Calculated properties

Crystal  Symmetry  Method  Formation energy [eV/atom]
Ta₂NiBe₃  R3̄m  r2SCAN  -0.27
MgP₃Te  P2₁  r2SCAN+rVV10  -0.37